Simulation summary

DFT-HSE06 predicts that K3BiSe3 in P213 has a calculated band gap of 2.87 eV.